compound, system, theory, remark, "E_kin,⊥(HCl) at t = 34.3 fs [eV]", "E_kin,⊥(HCl) at t = 70.3 fs [eV]", "E_kin,⊥(HCl) at t = 107.8 fs [eV]", "E_kin,⊥(HCl) at t = 149.8 fs [eV]", "E_kin,⊥(HCl) at t = 194.8 fs [eV]", "E_kin,⊥(HCl) at t = 241.3 fs [eV]"
originally bare monoclinic HfO₂(1̄11) to which HCl has been added at 10.7 per nm², "recoil ejection of HCl from the surface, HCl launched outward along the normal with 0.4301 eV, all its atoms at one velocity, no covalent anchoring, Cl sitting 2.95 Å lower than the highest atom, cell area 1.31 nm², 0 K, one run", r2SCAN molecular dynamics, "may be off, as the trajectory didn't conserve energy well", 0.40, 0.34, 0.30, 0.26, 0.22, 0.19